SrTeO$_{4}$ (strontium tellurate) (space group I4$_{1}$/a, no. 88)
functional: r²SCAN
effective hole mass parallel to the ab plane: 6.9 m_e
m$_{h}$* (∥ c): 15 m_e

Li$_{2}$O$_{2}$ (dilithium peroxide) (space group C2/m, no. 12)
functional: r²SCAN
effective hole mass along a direction tilted 14° from the normal to the a–b plane: 1.4 m_e
m*$_{h}$,b: 3.0 m_e
hole effective mass at 14 degrees from the crystallographic a direction: 17 m_e

MoTe2 (space group Cmce)
functional: r²SCAN+rVV10
a-axis hole effective mass: 1.3 m_e
m*$_{h}$,b: 1.4 m_e
m$_{h}$* (∥ c): 1.8 m_e

Cs$_{3}$Ca$_{2}$I$_{2}$Br$_{5}$ (space group I4/mmm, no. 139)
functional: r²SCAN+rVV10
effective hole mass parallel to the ab plane: 3.0 m_e
m$_{h}$* (∥ c): 15 m_e

PbCdCoO4 (space group Imma)
functional: r²SCAN+U
a-axis hole effective mass: 1.6 m_e
m*$_{h}$,b: 2.3 m_e
m$_{h}$* (∥ c): 16 m_e

BaSO4 (space group Cmcm)
functional: r²SCAN
a-axis hole effective mass: 5.4 m_e
m*$_{h}$,b: 7.4 m_e
m$_{h}$* (∥ c): 11 m_e

Rb$_{2}$TlZrOF$_{5}$ (space group I4mm, no. 107)
functional: r²SCAN
effective hole mass parallel to the ab plane: 7.7 m_e
m$_{h}$* (∥ c): 0.37 m_e

SrCeMoN4 (space group P21/m)
functional: r²SCAN
m*$_{h}$,b: 1.1 m_e
hole effective mass at 11 degrees from the crystallographic a direction: 3.0 m_e
effective hole mass along a direction tilted 11° from the normal to the a–b plane: 12 m_e

HfTiGe$_{2}$O$_{8}$ (space group I$\bar{4}$m2, no. 119)
functional: r²SCAN
effective hole mass parallel to the ab plane: 1.7 m_e
m$_{h}$* (∥ c): 4.1 m_e

weberite-type Na$_{2}$ZnAlF$_{7}$
functional: r²SCAN
a-axis hole effective mass: 1.6 m_e
m*$_{h}$,b: 5.4 m_e
m$_{h}$* (∥ c): 8.3 m_e

PbVO$_{3}$Cl (space group Pnma, no. 62)
functional: r²SCAN+rVV10
m$_{h}$* (∥ c): 2.3 m_e
a-axis hole effective mass: 3.3 m_e
m*$_{h}$,b: 3.5 m_e

MgPbAt4 (space group C2/m)
functional: r²SCAN+rVV10
hole effective mass m$_{h}$* at 13° from [001]: 0.42 m_e
hole effective mass at 13° from the normal to the bc plane: 1.2 m_e
m*$_{h}$,b: 1.2 m_e

Li2CeBiS4 (space group P2/m)
functional: r²SCAN
m*$_{h}$,b: 16 m_e

KPr(CO$_{3}$)$_{2}$ (space group C2/c, no. 15)
functional: r²SCAN
effective mass of holes at an angle of 17° to [101]: 3.1 m_e
m*$_{h}$,b: 5.2 m_e
effective mass of holes at an angle of 5° to [10$\bar{1}$]: 17 m_e

LiTlMoF$_{6}$ (space group C2, no. 5)
functional: r²SCAN+U
effective mass of holes at an angle of 11° to [10$\bar{1}$]: 2.8 m_e
m*$_{h}$,b: 16 m_e
effective mass of holes at an angle of 17° to [101]: 23 m_e

K2Li2NpSe4 (space group C2/m)
functional: r²SCAN+rVV10
m*$_{h}$,b: 1.0 m_e
effective mass of holes at an angle of 17° to [10$\bar{1}$]: 2.5 m_e
effective mass of holes at an angle of 21° to [101]: 5.5 m_e